Crystal	Symmetry	Functional	Lattice parameter a [angstrom]	Lattice parameter c [angstrom]	ρ [g/cm3]	Average nearest-neighbor distance [angstrom]	min. internuclear distance [angstrom]
trigonal CoPt2Ni2Si4	P3m1	r2SCAN meta-GGA	3.887	9.472	9.092	2.285	2.174